Computed values

When the Li_Cd defect in Cd₂Mg₂TeSe₃ (C2) (in the growth that favours it most) is calculated with r²SCAN+rVV10 with HSE06 band edges (remark: further charges may be stable), the defect formation energy of the +1 charge state for E_F at the valence band edge is 1.69 eV, the defect formation energy of the 0 charge state for E_F at the valence band edge is 0.92 eV and the defect formation energy of the -1 charge state for E_F at the valence band edge is 1.69 eV.
When Ga_Zr–Ca_Zr in m-zirconium oxide is calculated with HSE (remark: the host may rearrange around Ca_Zr–Ga_Zr(+1); a lower state of Ca_Zr–Ga_Zr(+1) may be missing; the host may rearrange around Ca_Zr(0); the host may rearrange around Ga_Zr(+2)), the binding energy E_b (positive means attraction) for Fermi level at the host's own trapped hole's level is 1.12 eV.
When Mo on V's site in Ca2BiVO6 (Cmc21) is calculated with r²SCAN with HSE06 band edges, the free-to-bound emission linewidth at room temperature (hole capture in charge state 0) is 0.73 eV.
We ran r²SCAN on a (010)-oriented ZnCdMg₁₄O₁₆ surface (Pmmm) (Mg₃CdO₄ termination above Mg₄O₄ and, on the other side, Mg₄O₄ termination above Mg₃ZnO₄) and found that its mean specific surface energy is 0.92 J/m^2, its energy of the lowest unoccupied surface state below the CBM is 1.24 eV and its isotropic part of the mean tensile surface stress is 3.7 N/m.
When electron self-trapping in InMg₂AgSe₄ (I4̄2m) is calculated with r²SCAN+rVV10 (remark: no self-trapped carrier was found), the self-trapping energy E_ST is 0.00 eV.
Experiment gives BN (cubic, F-43m) an electron affinity of -0.3 eV. We ran HSE on the (010) surface of BN (Fmm2) (ending in BN over BN, from the bulk band edges) and found that its E_vac − E_CBM is 1.69 eV.
When the (011) surface of BiRu2O7 (I212121) (ending in half a plane of O over O, pattern: 1 of 2 that end so) is calculated with r²SCAN, the mean specific surface energy is 0.64 J/m^2 and the isotropic part of the mean tensile surface stress is 0.8 N/m.
We ran r²SCAN on a (001)-oriented HfGeSe surface (P4/nmm) (Se termination above Hf) and found that its shift of the outer Se atoms toward the vacuum, relative to the slab midplane is 0.11 Å.
We ran r²SCAN on a configurationally random alloy of Cr₂Ga₀.₂₅Ge₀.₇₅C (P6₃/mmc) and found that its E_mix is -0.9 meV atom⁻¹, its regular-solution interaction parameter is -0.019 eV per shared site, its ρ is 6.58 g/cm^3 and its V/V_Vegard − 1 is -0.4 %.
We ran r²SCAN on a neutral Sb vacancy in ZrRuSb (F-43m) (Sb-rich) and found that its energy of formation is 2.89 eV.
When the O_P defect in CuAu-type GaInP₂ (in the growth that favours it most) is calculated with r²SCAN with HSE06 band edges (remark: further charges may be stable), the formation energy ΔE_f with the Fermi level at the center of the bandgap is 1.90 eV.
We ran r²SCAN+rVV10 with HSE06 band edges on the V_In defect in In₃AsP₂ (Cc) (site 4a at 0.01 0.41 0.01, in the growth that favours it most) and found that its defect formation energy of the +1 charge state for E_F at the valence band edge is 1.89 eV, its defect formation energy of the 0 charge state for E_F at the valence band edge is 2.86 eV, its defect formation energy of the -1 charge state for E_F at the valence band edge is 3.94 eV, its defect formation energy of the -2 charge state for E_F at the valence band edge is 4.60 eV and its defect formation energy of the -3 charge state for E_F at the valence band edge is 5.36 eV.
When the Y_Sr defect in alpha-strontium carbodiimide (in the growth that favours it most) is calculated with r²SCAN with HSE06 band edges (remark: further charges may be stable), the formation energy ΔE_f with the Fermi level at the center of the bandgap is 0.22 eV.
When a (001)-oriented monoclinic silicon diphosphate surface (O termination above O) is calculated with r²SCAN, the surface energy γ is 0.86 J/m^2.
When the Cl_O defect in scheelite-type strontium chromate(VI) is calculated with r²SCAN with HSE06 band edges (remark: further charges may be stable), the free-to-bound emission linewidth at room temperature (hole capture in charge state 0) is 0.62 eV.
When Hᵢ–B_C in 4H-carborundum (P6₃mc) is calculated with r²SCAN, the metastable double acceptor level (2-/-) above E_v is 1.93 eV.
When Ru as a dilute alloying solute in AlCuY (P6̄2m) is calculated with r²SCAN (remark: it replaces Cu), the dissolution energy at saturation is 0.11 eV and the solute relaxation volume is -0.8 Å³ per solute atom.
We ran r²SCAN+rVV10 on a configurationally random alloy of Ti(Te₀.₂₃₈Se₀.₇₆₂)₂ (P3̄m1) and found that its average Ti–Te bond length is 2.76 Å and its average Ti–Se bond length is 2.55 Å.
When PtMn₂Ti (P4/mmm) is calculated with r²SCAN, the Ti local moment is -1.12 μ_B, the Mn local moment is 3.57 μ_B and the Pt local moment is 0.14 μ_B.
When a (101̄1)-oriented CaSr₈Ba₄ surface (R3̄m) (Sr termination above Ba, Sr, Sr, Ba, Sr and Ca) is calculated with r²SCAN, the shift of the outer Sr atoms toward the vacuum, relative to the slab midplane is -0.11 Å.
We ran r²SCAN+rVV10 on the (210) surface of Rb3BiSe3 (P213) (ending in Bi over Rb, from the bulk band edges) and found that its ionisation energy is 4.27 eV.
When N on O's site next to S on O's site in alpha-quartz SiO2 (P3221) is calculated with PBE0, the donor level (0/+) above E_v is 3.54 eV and the acceptor level (-/0) above E_v is 4.11 eV.
When Ir₃Mg₂Sb (P3̄m1) is calculated with r²SCAN, the heat of formation is -0.36 eV atom⁻¹.
We ran r²SCAN with HSE06 band edges on Zn vacancy in Zn2SeS (P-4m2) and found that its transition level (0/2+) above E_v is 0.23 eV, its transition level (0/2+) below E_c is 2.53 eV, its double acceptor level (2-/-) above E_v is 1.27 eV and its double acceptor level (2-/-) below E_c is 1.49 eV.